compound, symmetry, method, result
ZrMo2O8, "C2/c, No. 15", r2SCAN shifted to the HSE06 gap, onset of direct absorption at 1 per μm 4.52 eV; calculated onset above band gap 0.17 eV; onset of direct absorption at 10 per μm 4.77 eV; direct absorption at 589 nm 0.00 per μm; efficiency of an ideal solar cell 0.5 μm thick by direct absorption 0.0 %
CeTh2PuS4, "P2/m, No. 10", r2SCAN, net magnetic moment 0.00 μB/atom